First-principles data

When IrAlLi2O4 (space group P2/m) (biaxial ε∥ = -1%, (100) plane) is calculated with r2SCAN+SOC, the atomic volume is 9 Å³/atom.

We ran hybrid DFT (HSE06) on ZnTiZr (space group I4mm) (at the lattice parameters of ZrTiAg) (remark: without LO-TO splitting) and found that its ω_max(Γ) is 238 cm⁻¹.

We ran DSH+SOC on ordered Cs0.5K1.5Pb2O3 (space group R3) and found that its calculated Eg is 2.5 eV.

We ran DD-r2SCANH on ordered AlSe0.75S0.25 (space group Cm) and found that its calculated Eg is 2.4 eV.